Computed values

[G0W0 from r2SCAN (with r2SCAN's spin-orbit coupling added)] TlBiF6 [Fm-3m]: calculated Eg^dir (G0W0+SOC) = 4.32 eV, calculated energy of the minimum direct gap above Eg in G₀W₀ with SO coupling = 0.45 eV